Computed values

Sc2MnNi2Sn (P-3m1)
functional: DFT (r2SCAN)
lowest ω_opt(Γ) (< 0 if imaginary): 100.4 cm⁻¹

tetragonal CaAl2Se4 (I-42m, no. 121)
functional: PET-OMAD-S (machine-learned potential)
lowest ω_opt(Γ) (< 0 if imaginary): 32.59 cm⁻¹